| Formula | Symmetry | Method | Remark | Result |
|---|---|---|---|---|
| ZnGa2Al | P4/mmm | r²SCAN | elastically unstable | elastic constant (C11) 91.5 GPa; elastic constant (C12) 64.9 GPa; elastic constant (C13) 56.9 GPa; elastic constant (C33) 106 GPa; elastic constant (C44) -12.8 GPa; elastic constant (C66) 9.9 GPa |
| O7 Sb1 Tb3 | Cmcm | r²SCAN | - | elastic constant (C11) 269 GPa; elastic constant (C12) 103 GPa; elastic constant (C13) 111 GPa; elastic constant (C22) 306 GPa; elastic constant (C23) 123 GPa; elastic constant (C33) 319 GPa |
| C10H9ClO3 | P-1 | r2SCAN+rVV10 | - | elastic constant (C24) 2.1 GPa; elastic constant (C25) -1.5 GPa; elastic constant (C26) -8.4 GPa; elastic constant (C34) 2.0 GPa; elastic constant (C35) 4.5 GPa; elastic constant (C36) -0.6 GPa |
| La3Pt3Bi4 | I-43d | r2SCAN+rVV10 | - | elastic constant (C11) 116 GPa; elastic constant (C12) 67.8 GPa; elastic constant (C44) 27.2 GPa |
| Ba1 P2 S8 Ti1 | P-3 | r²SCAN | - | elastic constant (C15) 3.5 GPa |
| ZnSb2 | P21/c | r2SCAN+rVV10 | - | elastic constant (C46) 2.7 GPa |
| La4PtGa3 | Pmm2 | r²SCAN | - | elastic constant (C44) 9.7 GPa; elastic constant (C55) 14.7 GPa; elastic constant (C66) 33.1 GPa |
| Rh4 Sb3 Sn1 | Pm | r²SCAN | - | elastic constant (C11) 221 GPa; elastic constant (C12) 152 GPa; elastic constant (C13) 115 GPa; elastic constant (C22) 205 GPa; elastic constant (C23) 99.0 GPa; elastic constant (C33) 186 GPa |
| Co1 Cu1 Se4 | P2_1/c | r²SCAN | - | elastic constant (C11) 118 GPa; elastic constant (C12) 56.1 GPa; elastic constant (C13) 56.7 GPa; elastic constant (C22) 146 GPa; elastic constant (C23) 54.9 GPa; elastic constant (C33) 147 GPa |
| Cu1 Ga1 Se3 Zn1 | Cm | r²SCAN | - | elastic constant (C46) -8.9 GPa |
| C4 Sc5 Ti1 | C2/m | r²SCAN | - | elastic constant (C44) 65.2 GPa; elastic constant (C55) 74.4 GPa; elastic constant (C66) 95.5 GPa; elastic constant (C15) -1.7 GPa; elastic constant (C25) -2.9 GPa; elastic constant (C35) 3.6 GPa |
| Sr2VF7 | P21/c | r2SCAN+U | - | elastic constant (C11) 108 GPa; elastic constant (C12) 58.3 GPa; elastic constant (C13) 58.2 GPa; elastic constant (C22) 141 GPa; elastic constant (C23) 63.4 GPa; elastic constant (C33) 127 GPa |
| V5 Zn1 | Cmmm | r²SCAN | - | elastic constant (C11) 193 GPa; elastic constant (C12) 77.4 GPa; elastic constant (C13) 127 GPa; elastic constant (C22) 196 GPa; elastic constant (C23) 97.7 GPa; elastic constant (C33) 194 GPa |
| Ag3 Mg1 Sn1 | Cmcm | r²SCAN | - | elastic constant (C11) 105 GPa; elastic constant (C12) 75.9 GPa; elastic constant (C13) 53.9 GPa; elastic constant (C22) 85.2 GPa; elastic constant (C23) 71.7 GPa; elastic constant (C33) 109 GPa |
| Cu1 S2 Tb1 | P2_1/c | r²SCAN | - | elastic constant (C44) 49.0 GPa; elastic constant (C55) 41.0 GPa; elastic constant (C66) 56.2 GPa; elastic constant (C15) 6.5 GPa; elastic constant (C25) -0.2 GPa; elastic constant (C35) -7.8 GPa |
| Ga1 Pd1 Sc1 | P-62m | r²SCAN | - | elastic constant (C11) 192 GPa; elastic constant (C12) 89.4 GPa; elastic constant (C13) 103 GPa; elastic constant (C33) 118 GPa; elastic constant (C44) 44.4 GPa |
| BaGe6 | Cmcm | r²SCAN | - | elastic constant (C11) 143 GPa; elastic constant (C12) 31.7 GPa; elastic constant (C13) 29.6 GPa; elastic constant (C22) 115 GPa; elastic constant (C23) 21.0 GPa; elastic constant (C33) 90.3 GPa |
| Ag1 Al1 Y1 | P-62m | r²SCAN | - | elastic constant (C11) 125 GPa; elastic constant (C12) 57.3 GPa; elastic constant (C13) 67.8 GPa; elastic constant (C33) 116 GPa; elastic constant (C44) 54.6 GPa |
| Ca5 P6 Pd6 | Pmma | r²SCAN | - | elastic constant (C44) 50.6 GPa; elastic constant (C55) 36.7 GPa; elastic constant (C66) 35.2 GPa |
| Bi2 Ca1 S4 | Pnma | r2SCAN+rVV10 | - | elastic constant (C44) 13.2 GPa; elastic constant (C55) 19.6 GPa; elastic constant (C66) 32.4 GPa |
| K2MoS4 | Pnma | r2SCAN+rVV10 | - | elastic constant (C11) 40.2 GPa; elastic constant (C12) 10.5 GPa; elastic constant (C13) 12.9 GPa; elastic constant (C22) 41.5 GPa; elastic constant (C23) 8.4 GPa; elastic constant (C33) 37.9 GPa |
| Ni9Si2Sb | P4/mmm | r²SCAN | - | elastic constant (C11) 331 GPa; elastic constant (C12) 161 GPa; elastic constant (C13) 167 GPa; elastic constant (C33) 320 GPa; elastic constant (C44) 119 GPa; elastic constant (C66) 119 GPa |
| Pt2 Y1 Zn2 | I4/mmm | r²SCAN | - | elastic constant (C11) 147 GPa; elastic constant (C12) 104 GPa; elastic constant (C13) 120 GPa; elastic constant (C33) 196 GPa; elastic constant (C44) 35.1 GPa; elastic constant (C66) 36.1 GPa |
| Tl3Ba2US6 | C2/m | r2SCAN+rVV10 | - | elastic constant (C11) 71.4 GPa; elastic constant (C12) 24.3 GPa; elastic constant (C13) 27.0 GPa; elastic constant (C22) 60.2 GPa; elastic constant (C23) 20.2 GPa; elastic constant (C33) 47.8 GPa |
| Cu1 Rh4 | I4/m | r²SCAN | - | elastic constant (C11) 391 GPa; elastic constant (C12) 179 GPa; elastic constant (C13) 198 GPa; elastic constant (C33) 369 GPa; elastic constant (C44) 156 GPa; elastic constant (C66) 140 GPa |
| S2 Se1 Sr1 | C2/c | r2SCAN+rVV10 | elastically unstable | elastic constant (C46) -13.7 GPa |
| Cr1 F6 O2 Sb1 | P-1 | r2SCAN+U+rVV10 | - | elastic constant (C44) 18.4 GPa; elastic constant (C55) 14.1 GPa; elastic constant (C66) 19.5 GPa; elastic constant (C14) 5.4 GPa; elastic constant (C15) -0.8 GPa; elastic constant (C16) -2.6 GPa |
| Ba1 O12 Sr3 Zr4 | Pm | r²SCAN | - | elastic constant (C46) 0.2 GPa |
| C15H15Br2Cu2N3O3 | P-1 | r2SCAN+rVV10 | - | elastic constant (C45) 0.2 GPa; elastic constant (C46) -1.5 GPa; elastic constant (C56) 0.8 GPa |
| C5 Ti5 V1 | C2/m | r²SCAN | - | elastic constant (C46) 2.7 GPa |
| Al1 Ge7 Zr4 | I-4m2 | r²SCAN | - | elastic constant (C11) 233 GPa; elastic constant (C12) 89.5 GPa; elastic constant (C13) 61.7 GPa; elastic constant (C33) 181 GPa; elastic constant (C44) 82.2 GPa; elastic constant (C66) 115 GPa |
| Cu4 Mg2 Sr3 | C2/m | r²SCAN | - | elastic constant (C44) 22.7 GPa; elastic constant (C55) 13.8 GPa; elastic constant (C66) 18.2 GPa; elastic constant (C15) -3.3 GPa; elastic constant (C25) 4.0 GPa; elastic constant (C35) -0.2 GPa |